Computed values

Compound  Symmetry  Case  Functional  Vacuum work function [eV]
Mn3Ni2RhP3(131)  No. 38  terminated by NiP over Mn  DFT (r2SCAN)  4.63
Zr3Cu4Ge2(0001)  No. 189  terminated by Cu3Ge2 over Zr3Cu  DFT (r2SCAN)  4.93
EuCdSn  P63mc  (0001) surface, ending in Eu over Sn  DFT (r2SCAN)  2.47
YRhGa(001)  No. 62  terminated by Y over Rh  DFT (r2SCAN)  3.03